In3NaP4Sr (space group P-43m), magnesium-for-sodium substitution, on 1 of 4 sublattice sites by r²SCAN => calculated widest band gap in the vicinity of the Fermi level 0.530 eV, calculated energy separation between the highest filled and lowest empty states 0.000 eV
BiSbTe3, 2D form, biaxial strain ε∥ = +3% by GGA-PBEsol => calculated widest band gap in the vicinity of the Fermi level 0.530 eV, calculated energy separation between the highest filled and lowest empty states 0.530 eV
N8Si3Sn3 (space group Pm), germanium-for-silicon substitution (site 2 of 3), on 1 of 6 sublattice sites by HSE06@PBE => calculated widest band gap in the vicinity of the Fermi level 2.781 eV, calculated energy separation between the highest filled and lowest empty states 2.781 eV
CdMg6O8Zn (space group P2/m) by HSE06+D3(BJ) => calculated widest band gap in the vicinity of the Fermi level 4.426 eV, calculated energy separation between the highest filled and lowest empty states 4.426 eV